1. a Ga vacancy near the interface of pseudomorphic Al0.25Ga0.75N on GaN(0001), 3.5 Å into the Al0.25Ga0.75N from interface 2, the N face, (000-1), of GaN against Al0.25Ga0.75N, at a site bonded to 4 N, Fermi level at the VBM of GaN, against α-Ga: HISS (remark: one site in one model; the defect moves or rebonds away from this site; includes a wider rearrangement of the stack; a hybrid's energy for a metal is a doubtful reference; not checked against measurements) formation energy (charge +4) 4.86 eV, formation energy (charge +3) 5.30 eV, formation energy (charge +2) 6.57 eV
2. atomic O adsorbed on Al/Cu-terminated θ-CuAl2(101): RPBE//rev-vdW-DF2 (remark: the same calculation in rev-vdW-DF2 missed its lab check) formation energy (against H2O(g) and H2(g)) -1.04 eV